gas-phase reaction Hf(CH3)2Cp2 + HOSiH2OSiH2OH → Hf(OSiH2OSiH2OH)(CH3)Cp2 + CH4, second reactant: a molecular model of a pair of neighbouring silanols; surface modeled: silica / transition-state theory with Eckart tunneling on ωB97M-V//ωB97X-D3(BJ) (remark: not checked against measurements; a proton relay through the neighboring OH wasn't searched, and can be far lower) / base-10 logarithm of the high-pressure-limit probability of reaction per collision at 100 °C -8.7 / base-10 logarithm of the high-pressure-limit probability of reaction per collision at 200 °C -8.7 / base-10 logarithm of the high-pressure-limit probability of reaction per collision at 300 °C -8.6 / base-10 logarithm of the high-pressure-limit probability of reaction per collision at 400 °C -8.6
interstitial O at the coincidence interface of Si-terminated CoSi2(111) with two sheets of graphene, one solute atom per 1.10 nm², matched at 3:7 surface cells, rotated by 10.9°, graphene strained by 0.1% and 0.1% / rev-vdW-DF2 (remark: the same calculation in r2SCAN missed its lab check; an idealized interface, with no sites tried inside the graphene) / Rice-Wang change in work of separation per solute atom, solute on the CoSi2 fracture surface (negative if embrittling) -0.10 eV
gaseous BF2(OH)⁺, doublet, cation of: difluoro(hydroxy)borane / ωB97X-D3(BJ) / charge on the B atom from Hirshfeld population analysis (HPA) 0.56 e / per-atom F Hirshfeld charge -0.04 e / Hirshfeld charge of the hydroxo ligand 0.51 e / integrated spin density on the B atom (Hirshfeld partitioning) 0.02 / Hirshfeld spin population on each F atom 0.03 / Hirshfeld Nα − Nβ for the hydroxo ligand 0.92
Ir(111) bearing 1.0 terrace Br per nm², etch step *IrBr2 + *Br → IrBr3(g) (the Ir is an adatom, and takes Br from the terrace), 1.02 nm² cell / r²SCAN+rVV10 (remark: not checked against measurements; the product is barely a minimum) / ΔE_rxn before desorption of the products 0.33 eV